Computed values

| Formula | Functional | Remark | Result |
|---|---|---|---|
| HfSiS(001) (P4/nmm) with a Ni2B(211) (I4/mcm) overlayer | r²SCAN+rVV10 | - | work of separation (WoS) 1.51 J/m²; shortest nearest-neighbour distance across the interface 2.14 Å; work function difference (Ni2B minus HfSiS) 0.569 eV |
| Ba2ZrS4(001) (I4/mmm) with a LaBO3(101) (Pnma) overlayer | r²SCAN+rVV10 | - | work of separation (WoS) 1.13 J/m²; shortest nearest-neighbour distance across the interface 2.72 Å; interface dipole (ID) -0.131 eV |
| SnO2(100) (P42/mnm) with an AlTaO4(010) (Pbcn) overlayer, coincidence cell 2 | r²SCAN+rVV10 | - | work of separation (WoS) 1.21 J/m²; shortest nearest-neighbour distance across the interface 1.82 Å; interface dipole (ID) -0.930 eV |
| monolayer WS2 on Os(10-10) | r²SCAN+rVV10 with HSE06 band edges | this method failed a lab check: a barrier's change between two contacts, against spectra | φ_Bn 0.892 eV; φ_Bp 1.17 eV |
| PdTe2(0001) (P-3m1) on top of HfGeTe4(010) (Cmc21) | r²SCAN+rVV10 with HSE06 band edges | this method failed a lab check: a barrier's change between two metals on one substrate | φ_Bn 0.645 eV; φ_Bp 0.00685 eV |
| BaO-terminated BaZrO3(001) covered by Zn(0001) | r²SCAN+rVV10 with HSE06 band edges | - | φ_Bn 1.58 eV |
| K2Se(111) (Fm-3m) with a Cu(111) (Fm-3m) overlayer, coincidence cell 2 | r²SCAN+rVV10 | - | shortest nearest-neighbour distance across the interface 2.53 Å; interface dipole (ID) 4.17 eV |
| FeF2(110) (P42/mnm) with a TiN(100) (Fm-3m) overlayer | r²SCAN+rVV10 | - | shortest nearest-neighbour distance across the interface 2.04 Å; interface dipole (ID) -1.87 eV |
| Pm-3m PrHg(100) on Pbam PbZrO3(001) | r²SCAN+rVV10 with HSE06 band edges | this method failed a lab check: a barrier's change between two metals on one substrate; 4f levels left out | φ_Bn 0.381 eV; φ_Bp 3.15 eV |
| Ba2ZnN2(001) (I4/mmm)/NaBr(100) (Fm-3m) heterointerface | r²SCAN+rVV10 with HSE06 band edges | - | VBO (Ba2ZnN2 − NaBr) 2.57 eV; CBO (Ba2ZnN2 − NaBr) -1.59 eV |
| Si3Ge(210) (P-4m2) [diamond structure (310)] with a MgBr2(0001) (P-3m1) overlayer | r²SCAN+rVV10 | - | work of separation (WoS) 0.131 J/m²; shortest nearest-neighbour distance across the interface 3.29 Å; interface dipole (ID) -0.250 eV |
| FeP2(001) (Pnnm) with an Au(111) (Fm-3m) overlayer | r²SCAN+rVV10 | this method failed a lab check: work of separation | work of separation (WoS) 2.17 J/m² |
| LaRhO3(100) (Pnma)/SiC(110) (F-43m) heterointerface | r²SCAN+rVV10 with HSE06 band edges | - | VBO (LaRhO3 − SiC) -0.435 eV; CBO (LaRhO3 − SiC) -0.512 eV |
| P42/mnm MgTa2O6(100) on R-3m B(10-11) | r²SCAN+rVV10 with HSE06 band edges | - | VBO (MgTa2O6 − B) -3.53 eV; CBO (MgTa2O6 − B) -1.14 eV |
| Ac(100) (Fm-3m) with a Pt(110) (Fm-3m) overlayer, coincidence cell 4 | r²SCAN+rVV10 | - | work of separation (WoS) 4.71 J/m²; shortest nearest-neighbour distance across the interface 2.88 Å; work function difference (Pt minus Ac) 2.82 eV |
| Al2O3(01-12) (R-3c) with a HfS3(001) (P21/m) overlayer | r²SCAN+rVV10 | - | work of separation (WoS) 0.396 J/m²; shortest nearest-neighbour distance across the interface 2.91 Å; interface dipole (ID) -0.490 eV |